{"formula": "H loss from cyclo[CH2CH2CH2CH2CH]* to the surface, giving cyclo[CH2CH2CH2CHCH]* + H*, on Ni(111)", "xc": "rev-vdW-DF2", "remark": "this method missed its lab check", "activation energy from the adsorbed reactant [eV]": 0.11}
{"formula": "the gas-phase ion-pair formation e⁻ + MoCpMe2 → MoCpMe⁺ + CH3⁻ + e⁻", "xc": "B2GP-PLYP-D3(BJ)//ωB97X-D3(BJ)", "remark": "not checked against measurements; a ground state's spin is unsure", "thermochemical threshold E_th(0 K) [eV]": 8.47}
{"formula": "[Ga(CN)(H2O)5]²⁺(aq)", "case": "octahedral, singlet, ligand bound by 1 C; ligand, in any protonation state: cyanide", "xc": "B3LYP-D4/C-PCM with 12 explicit outer waters", "mean length of the bonds between Ga and ligand C [angstrom]": 2.054, "mean Ga–O(H2O) bond length [angstrom]": 2.022, "total number of HBs donated to the outer solvating waters": 10, "number of HOH···solute hydrogen bonds from the outer waters": 2}
{"formula": "hydroxylated monoclinic ZrO2 (-111) surface with a bridging OH density of 4.5 nm⁻²", "case": "reaction O-H* + HfCl4 → O-HfCl3* + HCl at a full inhibitor layer of bis(dimethylamino)dimethylsilane (bound by SiMe2(NMe2)2 + H* → SiC4H12N* + C2H7N; 2.3 per nm²), less one molecule per cell,, surface cell area 1.33 nm²", "xc": "optB88-vdW//r²SCAN+rVV10", "remark": "not checked against measurements", "ΔE_TS (vs. separated reactants) [eV]": -1.99, "barrier height measured from the adsorbed state [eV]": 1.04, "transition-state energy difference between the inhibited and uninhibited surfaces (inhibited − uninhibited, each at its best site) [eV]": 0.11, "reaction energy to the adsorbed products, relative to the separated reactants [eV]": -2.41, "overall energy change of reaction from isolated reactants to isolated products [eV]": -2.03}